Calculated properties

MgHf2O5 [Cmcm] by r²SCAN -> optical dielectric constant 3.56, vibrational part of the static dielectric constant 8.14, refractive index 1.89, Δn 0.063, reflectance R (hν < Eg) 0.094, electronic polarizability volume 11.6 Å³ per formula unit
iridium trifluoride [R-3c], at 600 kelvin by r²SCAN -> Λ_median of heat-carrying phonons 27 nm, median group velocity of heat-carrying phonons 3.1 km/s, median relaxation time τ of the heat carriers 8.0 ps
Ag2CdSiTeS3 [Cm], electrons by r2SCAN + spin-orbit coupling -> highest power factor normalised by the relaxation time at 900 K with a Seebeck coefficient of magnitude no less than 100 microvolts per K 8.7 ×10¹⁰ W/(m K² s)
Na3Cd2SbO6 [C2/m] by r²SCAN -> rms displacement u_rms of Na along [100] at T = 298 K 0.126 Å, u_rms(Na) along b at 298 K 0.109 Å, rms vibrational amplitude of sodium in the c direction at 298 K 0.114 Å, rms displacement u_rms of Cd along [100] at T = 298 K 0.070 Å, u_rms(Cd) along b at 298 K 0.069 Å, rms vibrational amplitude of cadmium in the c direction at 298 K 0.093 Å